DFT results

FeCo2Ir6 (space group P-31m) by SevenNet-l3i5 (machine-learned potential) (remark: not the ground state) → transverse speed of sound in a polycrystal 2.662 km/s, elastic Debye temperature 369.8 K